{"compound": "CaNi₄O₈", "space_group": "R3̄m, #166", "system": "biaxially strained by +1.5% in the (0001) plane, cell otherwise fixed", "method": "GGA-PBEsol", "computed band gap [eV]": 0.00}
{"compound": "CsZn₂BO₃Cl₂", "space_group": "R32, #155", "system": "biaxially strained by -1.5% in the (0001) plane, cell otherwise fixed", "method": "RS-DDH", "computed band gap [eV]": 7.69}
{"compound": "TlInCd₂F₄Cl₂", "space_group": "I4mm, #107", "system": "at p = 4 GPa", "method": "HSE", "computed band gap [eV]": 2.57}
{"compound": "CaWS₄", "space_group": "I4₁/a, #88", "method": "PBE0+SOC", "computed band gap [eV]": 2.44}
{"compound": "CoIrAg", "space_group": "I4mm", "system": "on the lattice of CoNiAg", "method": "PBEsol+DMFT", "computed band gap [eV]": 0.00}
{"compound": "Ac₂YTl₃Te₆", "space_group": "C2/m, #12", "method": "r²SCAN", "computed band gap [eV]": 1.42}
{"compound": "germanium monoxide (GeO)", "space_group": "P4/nmm, #129", "method": "HSE", "computed band gap [eV]": 1.45}
{"compound": "Mg₃Y₃AuSi₂", "space_group": "P6̄2m, #189", "method": "HSEsol", "computed band gap [eV]": 0.00}
{"compound": "stannite-type copper cadmium tin sulfide", "system": "-1.2% uniaxial deformation along [001]", "method": "GGA-PBEsol", "computed band gap [eV]": 0.00, "experiment": "unstrained Cu2CdSnS4 (tetragonal, I-42m): band gap = 1.38 eV"}
{"compound": "PdAuNi2Sn8", "space_group": "I4/mmm", "method": "AM05", "computed band gap [eV]": 0.00}
{"compound": "ordered K₀.₅Na₀.₅MgP", "space_group": "P4mm, #99", "method": "mBEEF", "computed band gap [eV]": 2.21}
{"compound": "YScIn2N4", "space_group": "R-3m", "system": "at 15 GPa", "method": "GGA-PBEsol", "computed band gap [eV]": 1.93}
{"compound": "TaPt₈", "space_group": "I4/mmm, #139", "method": "HSE", "computed band gap [eV]": 0.00}
{"compound": "TiGeO₄", "space_group": "I4₁/a, #88", "method": "HSE", "computed band gap [eV]": 4.31}
{"compound": "HfSeH₂", "space_group": "R3m, #160", "system": "fixed HfSH₂ cell", "method": "HSE12s", "computed band gap [eV]": 1.02}
{"compound": "HfAuZn₂", "space_group": "F4̄3m, #216", "system": "fixed HfPdZn₂ cell", "method": "r²SCAN", "computed band gap [eV]": 0.00}